Task: estimate the DFT-r2SCAN result for Ni at an interstitial site in hafnium zirconium oxide Hf2Zr2O (space group #123) (remark: sensitive to the k-mesh).
Answer: Ni–host binding energy for a single guest atom -1.14 eV

Q: What does DFT-r2SCAN give for a Ni interstitial in Fe7Ni3 intermetallic (space group #12) (remark: with the framework broken)?
A: The Ni–host binding energy for a single guest atom is -2.58 eV.

Q: What does DFT-r2SCAN give for Ni at an interstitial site in gadolinium gallium oxide Gd3Ga5O12 (space group #230) (remark: with the framework broken)?
A: The Ni–host binding energy for a single guest atom is -3.53 eV.

Q: What does DFT-r2SCAN give for interstitial Ni in Ti5NbC4 (space group C2/m)?
A: The Ni–host binding energy for a single guest atom is -1.69 eV, the lattice volume expansion due to a single nickel interstitial is 9.4 Å3 and the M_tot(host cell + one Ni atom) − M_tot(host cell) is -0.46 μ_B.

Task: estimate the DFT-r2SCAN result for Ni at an interstitial site in yttrium hafnium nitride YHf3N4 (space group #194).
Answer: Ni–host binding energy for a single guest atom -5.35 eV, lattice volume expansion due to a single nickel interstitial 16.5 Å3 and M_tot(host cell + one Ni atom) − M_tot(host cell) 0.00 μ_B

Q: What does DFT-r2SCAN give for a Ni interstitial in orthorhombic Ni2Si?
A: The Ni–host binding energy for a single guest atom is -2.64 eV, the lattice volume expansion due to a single nickel interstitial is 17.8 Å3 and the M_tot(host cell + one Ni atom) − M_tot(host cell) is 0.00 μ_B.

Q: What does DFT-r2SCAN give for Ni at an interstitial site in Ti2CN (space group #166)?
A: The Ni–host binding energy for a single guest atom is -4.40 eV, the lattice volume expansion due to a single nickel interstitial is 15.8 Å3 and the M_tot(host cell + one Ni atom) − M_tot(host cell) is 0.00 μ_B.